Calculated properties

According to r2SCAN meta-GGA, an O atom (bonded to 1 In, 1 Ga and 1 Zn; 3.54 Å from the defect) at an O vacancy holding one H (charge +1; as H on metal; the missing O was bonded to 2 In, 1 Ga and 1 Zn; nearest metals Ga at 1.8 Å, Zn at 2.2 Å, In at 2.6 Å, In at 2.8 Å and Ga at 3.3 Å) in amorphous InGaZnO₄ cooled from the melt at 270 K/ps (remark: such values missed their lab check; a learned potential made the glass) has a quadrupole coupling C_Q of ¹⁷O of 5.20 MHz and a field-gradient asymmetry η of 0.40.